First-principles data

When the Mo-Pd-Cu compound MoPd6Cu (space group P4/mmm, tetragonal) is calculated with DFT-r2SCAN, the single-crystal elastic constant C11 is 321 GPa, the single-crystal elastic constant C12 is 106 GPa, the single-crystal elastic constant C13 is 168 GPa, the single-crystal elastic constant C33 is 277 GPa, the single-crystal elastic constant C44 is 122 GPa and the single-crystal elastic constant C66 is 36.5 GPa.
We ran DFT-r2SCAN on scandium tungsten oxide (Sc6WO12) (space group R-3, rhombohedral) and found that its single-crystal elastic constant C11 is 277 GPa, its single-crystal elastic constant C12 is 138 GPa, its single-crystal elastic constant C13 is 118 GPa, its single-crystal elastic constant C33 is 326 GPa, its single-crystal elastic constant C44 is 100 GPa and its single-crystal elastic constant C14 is -19.6 GPa.